Computed values

wurtzite GaAs (space group P63mc), carriers: electrons, level: amset-hse06, length: 16, thickness: 5, oxide: 1, gates: 2, supply: 0.7, off: -8, mobility: 2130 by HSE06 -> rate at which polar phonons scatter the channel's electrons 5.5 per ps